Calculations on the vacancy–F complex (VO–FO) in zircon-type hafnium orthosilicate (charge +1, atom: Si with 2 O at 1.65 Å and 1 F at 1.79 Å, 1.3 Å from the defect) with PBEsol ΔSCF on r2SCAN geometries (remark: such values missed their lab check; the frozen core may make Si's shifts 10 to 20% too large) yield a core-level Si 2p binding-energy shift (relative to the perfect crystal) of 0.02 eV.